According to HSE06 at r2SCAN's lattice, substitutional boron on the silicon site neighboring substitutional carbon on the oxygen site in α-quartz silicon(IV) oxide (#154) (charge state 0, C1 symmetry) has a mean separation of the defect's boron atom from 2 neighbouring oxygen atoms of 1.353 Å and a carbon–oxygen bond distance in the defect center of 1.386 Å.